## InSe4Ta4Te4 in F-43m, (001) facet, thickness t = 5.6 Å
PBE results
work function: 4.5 eV

## HfTaSe2Te2 in Pm, sheet, 2 layers
PBE+D3(BJ) results
mean distance to the nearest neighbour: 2.682 Å
height between the outermost atoms: 9.880 Å
mean spacing of the layers: 6.394 Å

## CdO6Zn5 in Pmm2
PBE0@PBE results
calculated widest gap near the Fermi level: 2.696 eV
calculated gap between filled and empty levels: 2.696 eV

## α-PbO2-type H2Mg, neutral hydrogen vacancy (V_H), 24-atom supercell
PBE results
net spin moment of the cell: 0.999 μB
largest spin moment on one atom: 0.044 μB

## CdSiCTe in P3m1, Ga substituting for Si, 1 in 9
PBE+D3(BJ) results
remark: doubtful: it includes the strain energy of another functional's geometry
substitution energy: -0.5 eV

## β-ClNZr, neutral chlorine interstitial (Cl_i), 24-atom supercell
SCAN results
remark: doubtful: the moment doesn't fit the electron count, so bands are partly filled on this k-mesh
net spin moment of the cell: 0.500 μB
largest spin moment on one atom: 0.196 μB

## ordered AlP0.25As0.75 in Pmm2, neutral phosphorus vacancy (V_P), 32-atom supercell
HSE06 results
calculated widest gap near the Fermi level: 0.892 eV
calculated gap between filled and empty levels: 0.223 eV
net spin moment of the cell: 0.999 μB
largest spin moment on one atom: 0.090 μB

## ordered Mg0.25Cd0.25Zn0.5O in Pm
mBJ results
calculated widest gap near the Fermi level: 2.506 eV
calculated gap between filled and empty levels: 2.506 eV

## ordered Ga0.5Al0.5Sb in P-4m2
HSE06@PBE results
calculated band gap: 1.0 eV

## OTi in P-62m, (10-10) facet, thickness t = 7.1 Å
LDA results
density of states within about 0.2 eV of the Fermi level: 0.723 states/eV per atom

## Al2NiRh in P4/mmm, (110) facet, thickness t = 4.2 Å
PBE results
work function: 4.8 eV

## Fe3Ni2 in Immm
PBE results
energy of formation: 0.0 eV per atom

## Ga3As2Sb in P3m1, (11-20) surface, 8.2 Å film
r2SCAN results
electron affinity: 3.9 eV

## SeTeZr in P3m1, 2D sheet, 3-layer slab
PBE+D3(BJ) results
mean distance to the nearest neighbour: 2.751 Å
height between the outermost atoms: 16.13 Å
mean spacing of the layers: 6.355 Å

## SnCN2H5IBr2 in Pm
LDA results
calculated band gap: 0.9 eV

## Ni2Cu3Al5 in Cm, (010) surface, 8.0 Å film
PBEsol results
mean distance to the nearest neighbour: 2.419 Å
distance between the film's outermost nuclei: 6.169 Å
shortest distance between two atoms: 2.362 Å